When rock-salt SrO [Fm-3m] (+2% [001] uniaxial strain) is calculated with PBEsol, the strain energy is 3.056 meV atom⁻¹ and the uniaxial normal stress (compression negative) is 2.917 GPa.

When SnGeIn2Te5 [R3m] is calculated with rev-vdW-DF2, the density is 6.354 g/cc, the ⟨dNN⟩ is 2.949 Å, the cell parameter a is 4.286 Å, the c-axis lattice parameter is 52.19 Å and the mean distance between the indium site and the 6 closest atoms is 3.042 Å.

When Bi3SbSeTe5 [Cm] is calculated with PET-OMAD-S (machine-learned potential), the ΔEf is -0.2 eV/atom.

We ran r2SCAN on La3CoTiO8 [Cmcm] and found that its net magnetization is 0.3 Bohr magnetons per atom.

We ran revPBE on Ce2AsO2 [I4/mmm] and found that its net magnetization is 0.2 Bohr magnetons per atom.

We ran PBE on Y2Sc3InAs6 [Cm] and found that its mean distance between the arsenic site and the 6 closest atoms is 2.832 Å.

We ran HSE06@PBE on ordered Sn0.25Ge0.25Si0.5O2 [P2/m] (+1% [010] uniaxial strain) and found that its calculated band gap Eg is 3.9 eV.

When Sr2NbSnO6 [P4/m] is calculated with PBE, the ΔEf is -2.5 eV/atom.